| crystal | symmetry | case | theory | substitutional energy [eV] |
|---|---|---|---|---|
| AgHg2AlS4 | I-42m | Pb substituting for Ag, 1 in 5 | DFT-PBEsol | 0.6 |